Crystal	Symmetry	Method	Remark	Density of electronic states g(E) within roughly 0.2 eV on either side of the Fermi level [states/eV per atom]	Electron spin polarization in an energy window around EF [%]	Largest local spin magnetic moment μ_spin [μB]
BaGd2Se3	P-3m1	LDA+U	not the ground state	0.394	6.41	6.930